Crystal & System & Theory & Remark & Log10 of the uptake rate on Ru(0001) over that on chlorinated cristobalite (150 °C) & Log10 of the uptake rate on Ru(0001) over that on chlorinated cristobalite (250 °C) & Log10 of the uptake rate on Ru(0001) over that on chlorinated cristobalite (350 °C) \\
\hline
bare Ru(0001) versus α-cristobalite SiO2(101) with 4.9 Cl per nm² & initial uptake of tricarbonyl(trimethylenemethane)ruthenium after the inhibitor aniline (100 Pa; a full layer wherever it stays), precursor at 10 Pa & transition-state theory on r2SCAN+rVV10 (no better than guessing on published processes) & this method missed its lab check on sticking probabilities; first steps on ideal surfaces, not a film's selectivity; this approach missed its lab check on selectivity; uptake on Ru(0001) may be too high & 20.6 & 17.2 & 14.9 \\